Simulation summary

orthorhombic HfRhSi(210) [Pnma, #62] was studied in r2SCAN meta-GGA, where its work function equals 4.46 eV.
Within r2SCAN meta-GGA, tetragonal KMnTe<sub>2</sub>(110) [I-4m2, #119] is found to have a work function of 4.51 eV.
Within r2SCAN meta-GGA, monoclinic Ti<sub>5</sub>N<sub>2</sub>(112) [C2/c, #15] is found to have a work function of 4.07 eV.
The (110) surface of FeNi8 [I4/mmm] was studied in r2SCAN meta-GGA, where its work function equals 4.78 eV.